Simulation summary

compound; symmetry; method; result
monoclinic VAgP2S6; P2/c, no. 13; r2SCAN+rVV10; mean energy of the filled sulfur 3p states measured from the valence band edge -3.15 eV
orthorhombic lanthanum rhodium antimonide La2Rh4Sb3; Cmce, no. 64; DFT-r2SCAN; "Im ε_inter at ħω = 0.5 eV 56; Im ε_inter at ħω = 0.75 eV 37; Im ε_inter at ħω = 1 eV 29; Im ε_inter at ħω = 1.25 eV 28; Im ε_inter at ħω = 1.5 eV 22; Im ε_inter at ħω = 2 eV 18"